Computed values

crystal & symmetry & method & result \\
\hline
bismuth titanium niobium oxide Bi3TiNbO9 & No. 4 & r2SCAN meta-GGA & hole effective mass along a 1.6 m_0; hole effective mass along b 4.3 m_0 \\
RbInF4·2H2O & No. 15 & r2SCAN meta-GGA & m* of holes at 15° from the normal to (100) 4.5 m_0; valence-band hole effective mass at an angle of 15° to c 16 m_0; hole effective mass along b 19 m_0 \\
lead platinum plutonium oxide Pb2PtPuO6 & No. 12 & r2SCAN meta-GGA & valence-band hole effective mass at an angle of 8° to c 1.3 m_0; hole effective mass along b 2.0 m_0; m* of holes at 8° from the normal to (100) 5.5 m_0 \\
CuEuS2SeY & No. 63 & r2SCAN meta-GGA & hole effective mass along a 29 m_0 \\
magnesium gallium oxide MgGa2O4 & No. 8 & r2SCAN meta-GGA & m* of holes at 5° from the normal to (100) 3.1 m_0; hole effective mass along b 7.7 m_0; valence-band hole effective mass at an angle of 5° to c 16 m_0 \\
K2SnF6 & P-3m1 & r2SCAN meta-GGA & hole effective mass mh* in the (001) plane 12 m_0; hole effective mass along the c axis 10 m_0 \\
stannite CoCu2S4Si & - & r2SCAN meta-GGA & hole effective mass mh* in the (001) plane 0.72 m_0 \\
KNH2 & P21/m & r²SCAN+rVV10 & hole effective mass along a 0.78 m_0; hole effective mass along b 3.6 m_0 \\